| Crystal | Symmetry | Case | Method | Result |
|---|---|---|---|---|
| V2AlC | R3m | (10-11) surface, ending in V over C and, on the other side, ending in V over Al | r²SCAN | mean surface energy 2.94 J/m²; mean tensile surface stress averaged over directions 1.0 N/m |
| Cu2HfTe3 | C2/m, monoclinic | Cu_i center | DD-RSH-CAM | transition level above valence band (+1/0) 0.53 eV; transition level below conduction band (+1/0) 0.06 eV |